crystal	case	method	remark	result
gallium dangling bond back-bonded to three nitrogen atoms near the interface of Si3N4 on polar Al0.25Ga0.75N faces	0.6 Å into the Al0.25Ga0.75N from interface 1, the metal face, (0001), of Al0.25Ga0.75N against Si3N4, total charge 0, reaction: Ga• + H2O → Ga-OH + H	DFT (r2SCAN)	one path at one site in one model; the bonds that change differ from those named; a higher saddle may be missing; not checked against measurements	transition-state energy, E_TS, with the bare neutral dangling bond and H2O in the gas phase as the energy zero 0.58 eV
a Si dangling bond (backed by two C and one N) near the interface of nitrided SiO2 on 4H-SiC(11-20)	0.6 Å into the 4H-SiC from interface 1, total charge 0, reaction: Si• + H2O → Si-OH + H	HISS	one path at one site in one model; an end point may not be fully relaxed; more than one step, with one saddle converged; not checked against measurements	transition-state energy, E_TS, with the bare neutral dangling bond and H2O in the gas phase as the energy zero 1.23 eV
an As dangling bond (backed by two Ga) near the interface of Al2O3 on As-terminated GaAs(001)	0.7 Å into the GaAs from interface 1, the upper As-terminated (001) face of GaAs against Al2O3, total charge 0, reaction: among the atoms of As• + H2O, a step that breaks O-H and forms As-H and Al-O	HISS	one path at one site in one model; a more direct path may be much lower; not checked against measurements	transition-state energy, E_TS, with the bare neutral dangling bond and H2O in the gas phase as the energy zero -0.29 eV
a Si dangling bond (backed by three C) near the interface of Al2O3 on 4H-SiC(0001)	0.8 Å into the 4H-SiC from interface 1, the Si face, (0001), of 4H-SiC against Al2O3, total charge 0, reaction: Si• + H2O → Si-OH + H	DFT (r2SCAN)	one path at one site in one model; an end point may not be fully relaxed; more than one step, with one saddle converged; not checked against measurements	transition-state energy, E_TS, with the bare neutral dangling bond and H2O in the gas phase as the energy zero 0.09 eV
Ga dangling bond back-bonded to three N atoms near the Al2O3/Al0.25Ga0.75N(0001) interface	0.9 Å into the Al0.25Ga0.75N from interface 1, the Ga face, (0001), of Al0.25Ga0.75N against Al2O3, total charge 0, reaction: Ga• + H2O → Ga-OH + H	hybrid DFT (HSE06)	one path at one site in one model; the released atom ends up bonded, not free; not checked against measurements	transition-state energy, E_TS, with the bare neutral dangling bond and H2O in the gas phase as the energy zero 1.64 eV; relative energy of the final state (zero: separated neutral dangling bond and H2O gas molecule) 1.21 eV
SiO2/Si(110)	Si dangling bond (backed by three Si, a centre of the Pb family) near the interface, 0.9 Å into the Si from interface 1, total charge 0, reaction: Si• + H2O → Si-OH + H	DFT (r2SCAN)	one path at one site in one model; the bonds that change differ from those named; the released atom ends up bonded, not free; not checked against measurements	transition-state energy, E_TS, with the bare neutral dangling bond and H2O in the gas phase as the energy zero 0.68 eV; relative energy of the final state (zero: separated neutral dangling bond and H2O gas molecule) -0.29 eV
Si dangling bond back-bonded to two Si and one O near the Al2O3/Si(001) interface	0.6 Å into the Si from interface 1, the upper (001) face of Si against Al2O3, total charge 0, reaction: Si• + H2O → Si-OH + H	LC-ωPBE	one path at one site in one model; the released atom ends up bonded, not free; an end point may not be fully relaxed; more than one step, with one saddle converged; not checked against measurements	transition-state energy, E_TS, with the bare neutral dangling bond and H2O in the gas phase as the energy zero 0.52 eV
Ge dangling bond back-bonded to two Ge and one O near the GeO2/Ge(001) interface	0.9 Å into the Ge from interface 1, total charge 0, reaction: Ge• + H2O → Ge-OH + H	hybrid DFT (HSE06)	one path at one site in one model; the released atom ends up bonded, not free; an end point may not be fully relaxed; more than one step, with one saddle converged; not checked against measurements	transition-state energy, E_TS, with the bare neutral dangling bond and H2O in the gas phase as the energy zero 1.92 eV
three-coordinated Si defect (2 × N, 1 × O neighbors) near the interface of Si(001) with Si4O5N2	1.9 Å into the amorphous Si4O5N2 from interface 1, total charge 0, reaction: Si• + H2O → Si-OH + H	HISS	one path at one site in one model; an end point may not be fully relaxed; more than one step, with one saddle converged; not checked against measurements	transition-state energy, E_TS, with the bare neutral dangling bond and H2O in the gas phase as the energy zero 0.47 eV
Si dangling bond (backed by two O and one Ge) near the interface of SiO2 on Ge(001)	1.1 Å into the amorphous SiO2 from interface 2, total charge 0, reaction: Si• + H2O → Si-OH + H	HISS	one path at one site in one model; the bonds that change differ from those named; the released atom ends up bonded, not free; an end point may not be fully relaxed; more than one step, with one saddle converged; not checked against measurements	transition-state energy, E_TS, with the bare neutral dangling bond and H2O in the gas phase as the energy zero 0.37 eV
near-interfacial In DB backed by one O and two P in the Al2O3/InP(001) heterostructure (In-terminated substrate)	0.4 Å into the InP from interface 2, the lower cation-terminated (001) face of InP against Al2O3, total charge 0, reaction: In• + H2O → In-OH + H	DFT (r2SCAN)	one path at one site in one model; the released atom ends up bonded, not free; not checked against measurements	transition-state energy, E_TS, with the bare neutral dangling bond and H2O in the gas phase as the energy zero 0.73 eV
near-interface Si dangling-bond defect (two Ge neighbors, one O neighbor) in HfO2/SiO2/strained Si0.75Ge0.25(001) (lattice-matched in plane to Si)	0.4 Å into the Si0.75Ge0.25 from interface 4, the lower (001) face of Si0.75Ge0.25 against SiO2, total charge 0, reaction: Si• + H2O → Si-OH + H	HISS	one path at one site in one model; the released atom ends up bonded, not free; more than one step, with one saddle converged; not checked against measurements	transition-state energy, E_TS, with the bare neutral dangling bond and H2O in the gas phase as the energy zero 0.66 eV
As dangling-bond centre with one As, one Ga and one In neighbour near the interface of Al2O3 and As-terminated In0.5Ga0.5As(001)	1.4 Å into the In0.5Ga0.5As from interface 2, the lower As-terminated (001) face of In0.5Ga0.5As against Al2O3, total charge 0, reaction: among the atoms of As• + H2O, a step that breaks O-H and forms As-H	HISS	one path at one site in one model; a more direct path may be much lower; not checked against measurements	transition-state energy, E_TS, with the bare neutral dangling bond and H2O in the gas phase as the energy zero -0.53 eV
SiO2 on Si0.75Ge0.25(110) strained to Si	Si dangling bond (backed by three Si, a centre of the Pb family) near the interface, 0.9 Å into the Si0.75Ge0.25 from interface 1, total charge 0, reaction: Si• + H2O → Si-OH + H	r²SCAN+rVV10	one path at one site in one model; the bonds that change differ from those named; the released atom ends up bonded, not free; not checked against measurements	transition-state energy, E_TS, with the bare neutral dangling bond and H2O in the gas phase as the energy zero 0.43 eV; relative energy of the final state (zero: separated neutral dangling bond and H2O gas molecule) -0.33 eV
a Si dangling bond (backed by three O) near the interface of SiO2 on Si0.5Ge0.5(001) strained to Si	3.6 Å into the amorphous SiO2 from interface 2, total charge 0, reaction: Si• + H2O → Si-OH + H	LC-ωPBE	one path at one site in one model; an end point may not be fully relaxed; more than one step, with one saddle converged; not checked against measurements	transition-state energy, E_TS, with the bare neutral dangling bond and H2O in the gas phase as the energy zero 0.54 eV